Computed values

α-cristobalite SiO$_2$(101) surface with 4.9 single silanol groups per nm², band of the O-H stretch of weakly hydrogen-bonded OH bonded to Si (one mode per cell) at the reacting site after the step Y-O-H* + HfCl4 → Y-O-HfCl3* + HCl (earlier: YCp3 binds at O-H and loses Cp as CpH, then H2O replaces the grafted group's Cp with OH, releasing CpH (twice)), 1.6 nm² cell by r2SCAN+rVV10 (remark: not checked against measurements; one OH had gained or lost an atom beforehand, which the equation doesn't show; the product may have lower forms) -> infrared intensity (per cell, field normal to the surface) 110 km/mol
β-phase Si$_3$N$_4$ (0001) surface with areal densities of 6.0 OH/nm² and 6.0 NH/nm², band of the O-H stretch of hydrogen-bonded OH bonded to Si (3 modes per cell) at the reacting site before the step O-H* + HfCl4 → O-HfCl3* + HCl, 1.5 nm² cell by DFT (PBEsol) (remark: not checked against measurements; rough, from few k-points) -> infrared intensity (per cell, summed over both in-plane directions) 3500 km/mol
otherwise H-saturated Si(110) surface, band of the bend of SiH bonded to Ge and two Si (2 modes per cell) at the reacting site before the step Br* + H* → HBr(g) (at two bonded surface atoms (Ge-Br and Ge-H)), 1.3 nm² cell by DFT (PBEsol) (remark: not checked against measurements; rough, from few k-points) -> infrared intensity (per cell, summed over both in-plane directions) 690 km/mol
(10$\bar{1}$0) surface of AlN with one OH group bonded to each outermost aluminum and one hydrogen atom to each outermost nitrogen, band of the O-H stretch of hydrogen-bonded OH bonded to Al and Hf (one mode per cell) at the reacting site after the step O-H* + HfCl4 → O-HfCl3* + HCl, 0.9 nm² cell by r2SCAN+rVV10 (remark: not checked against measurements; the product may have lower forms) -> infrared intensity (per cell, field normal to the surface) 0.1 km/mol
amorphous InGaZnO4 with 6.9 OH per nm², band of the Ga-O stretch of OH bonded to Ga (one mode per cell) at the reacting site after the step O-Si(SiCl3)Cl2* + H2O → O-Si(SiCl3)Cl(OH)* + HCl (earlier: Si2Cl6 binds at O-H and loses Cl as HCl; SiCl3 = trichlorosilyl), 1.2 nm² cell by DFT (PBEsol) (remark: not checked against measurements; one small patch, and a learned potential made the glass; another conformer than in r2SCAN+rVV10; the product may have lower forms; rough, from few k-points) -> infrared intensity (per cell, summed over both in-plane directions) 12 km/mol
clean Mo(110), band of the umbrella of CH3 bonded to Al and Mo (one mode per cell) at the reacting site after the step AlMe3 → AlMe2* + Me*, 1.1 nm² cell by r2SCAN+rVV10 (remark: not checked against measurements; the product may have lower forms) -> infrared intensity (per cell, field normal to the surface) 0.0 km/mol
clean Ru(0001), band of the C-C stretch of CH bonded to two C and Ru (the 3rd highest in wavenumber of 4 such; one mode per cell) at the reacting site after the step RuCp2 → C10H9Ru* + H* (RuCp2 dissociates at a C-H bond of a ring), 1.0 nm² cell by rev-vdW-DF2 (remark: not checked against measurements; the product may have lower forms) -> infrared intensity (per cell, field normal to the surface) 3.7 km/mol
clean Ir(111), band of the bend of CH bonded to two C and Co (the 2nd highest in wavenumber of 6 such; one mode per cell) at the reacting site after the step CoCp(CO)2 → Co(C5H5)(CO)* + CO*, 1.0 nm² cell by DFT (PBEsol) (remark: not checked against measurements; the product may have lower forms) -> infrared intensity (per cell, field normal to the surface) 0.0 km/mol
OH-terminated α-Al$_2$O$_3$(0001) with 15.3 bridging OH nm⁻², band of the bend of OH bonded to two Al and Ti (mixed with the bend of OH bonded to two Al; the highest in wavenumber of 4 such; one mode per cell) at the reacting site after the step O-SiMe3* + TiCl4 → O-TiCl3* + SiMe3Cl (earlier: SiMe3(NMe2) binds at O-H and loses NMe2 as HNMe2), 1.4 nm² cell by rev-vdW-DF2 (remark: not checked against measurements; the product may have lower forms) -> infrared intensity (per cell, field normal to the surface) 2.8 km/mol
clean (100) face of germanium with p(2×2)-ordered buckled dimers, band of the rock of CH3 bonded to Si (the highest in wavenumber of 3 such; 3 modes per cell) at the reacting site after the step SiMe3(NMe2) → SiMe3* + NMe2*, 1.3 nm² cell by r2SCAN+rVV10 (remark: not checked against measurements; the product may have lower forms) -> infrared intensity (per cell, field normal to the surface) 60 km/mol